{"formula": "B19 MoRh", "sg": "Pmma", "xc": "DFT (r2SCAN)", "ρ_calc [g/cc]": 11.40, "E_hull (compound itself excluded from the hull) [meV/atom]": 0, "cohesive energy (E_coh) [eV per atom]": 5.73, "density of states at the Fermi energy [per eV per atom]": 0.74}
{"formula": "CuCrO4", "sg": "Cmcm", "xc": "r²SCAN+U", "total magnetic moment per atom [Bohr magnetons per atom]": 0.00}